| formula | symmetry | system | theory | remark | result |
|---|---|---|---|---|---|
| Y5Si3 | P6_3/mcm, hexagonal | Li-on-Si substitution (LiSi), sublattice concentration 1/12 | HSE12s | - | density of states within about 0.4 eV of the Fermi level 0.571 states/eV per atom |
| Ba3RuN3 | P6_3/m, hexagonal | (0001) surface plane, 8.2-Å-thick slab | GGA-PBEsol | - | surface energy 0.57 J/m2 |
| Li4Ge2S5O | Cm, monoclinic | - | HSE | - | computed band gap 1.64 eV |
| V2Pt | Fmmm | (001) surface, 5.9 Å film | r²SCAN | - | density of states within about 0.2 eV of the Fermi level 1.327 states/eV per atom |
| In3GaBi4 | P-43m, cubic | Zn-on-Ga substitution (ZnGa), sublattice concentration 1/4 | PET-MAD-S 1.6 (machine-learned potential) | - | substitution energy 0.00 eV |
| Ag3AsS4 | Pmn21 | Nb substituting for Ag (site 2 of 2), 1 in 12 | GW (G0W0@PBEsol) | doubtful | computed widest gap near the Fermi level 0.516 eV |
| AgSnCl3 | R-3, rhombohedral | (0001) surface plane, 12.0-Å-thick slab | LAK | doubtful: it includes the strain energy of another functional's geometry | surface energy 0.09 J/m2 |
| Cd4ZnS5 | R3m, rhombohedral | (11-20) surface plane, 8.1-Å-thick slab | LDA | doubtful: it includes the strain energy of another functional's geometry | surface energy 0.55 J/m2 |